Simulation summary

With HSE06, we obtain for Mg₂CdZnSe₃S (Amm2) an E_mix (ref. Mg₂CdZnSe₄ and Mg₂CdZnS₄, both Amm2) of -3.695 meV atom⁻¹.